Calculated properties

Calculations on Ag₂KSbS₄(001) surface (I4̄2m) with r²SCAN+rVV10 yield a valence band maximum below the vacuum level of 5.4 eV.

Calculations on Cu₃AgBa₄S₄F₄(108) surface (P4/nmm) with r2SCAN yield a valence band maximum below the vacuum level of 2.9 eV.

With r²SCAN+rVV10, we obtain for the (100) facet of indium nitride InN (P4₂/mnm) a valence band maximum below the vacuum level of 5.3 eV.

With r2SCAN, we obtain for Na₃SbO₄(101̄) surface (P2/c) a valence band maximum below the vacuum level of 5.4 eV.